We ran r2SCAN on Sr2ZnInO5 [Cmc21] and found that its formation enthalpy is -2.16 eV atom⁻¹.

We ran r²SCAN+rVV10 on H6N2RbTe [C2/c, #15] and found that its shortest N–H distance is 1.02 Å, its shortest Rb–N distance is 2.94 Å and its shortest H–Te distance is 3.02 Å.

When Cu3Sn4 [R-3m, #166] is calculated with r2SCAN, the Fermi-level density of states is 0.33 per eV per atom.

We ran r2SCAN on InMg5Sn2 [Immm, #71] and found that its imaginary part of the dielectric constant due to interband transitions at 0.5 eV is 105, its imaginary part of the dielectric constant due to interband transitions at 0.75 eV is 76, its imaginary part of the dielectric constant due to interband transitions at 1 eV is 45, its imaginary part of the dielectric constant due to interband transitions at 1.25 eV is 31, its imaginary part of the dielectric constant due to interband transitions at 1.5 eV is 31 and its imaginary part of the dielectric constant due to interband transitions at 2 eV is 25.